First-principles data

compound & space group & system & functional & remark & q_Bader(Pb) [e] & minimum Pb-Rh distance [angstrom] & Pb height above the topmost host atom [angstrom] \\
\hline
cubic Rh & Fm-3m & cleavage along a (111) plane doped with Pb at Rh sites, Pb at the cleaved surface after relaxation, Pb areal density 4.0 nm⁻², i.e. 1 per 4 in-plane primitive cells, uncharged cell, interlayer spacing 2.19 Å at the cut & r2SCAN & r2SCAN probably overstates the clean faces' magnetism & 0.48 & 2.808 & 0.82 \\